First-principles data

crystal & space group & functional & remark & result \\
\hline
Mo on amorphous HfSiO4 & - & DFT (r2SCAN) & a learned potential made the glass; this method failed a lab check: effective work function on HfO₂ & effective work function 4.04 eV \\
F-43m ZnS(110) on I-42d CuBS2(101) & - & r2SCAN+rVV10 with HSE06 band edges & - & valence offset (film less substrate) -0.955 eV; conduction offset (film less substrate) -0.288 eV \\
BaCuSi$_2$BS$_7$ & P3$_1$, No. 144 & DFT (r2SCAN) & - & bulk modulus 54 GPa \\
cubic ZnSe(110) grown on fluorite ThO$_2$(110) & - & r2SCAN+rVV10 & - & work of separation 1.17 J/m²; shortest distance across 1.98 Å; interface dipole 2.77 eV \\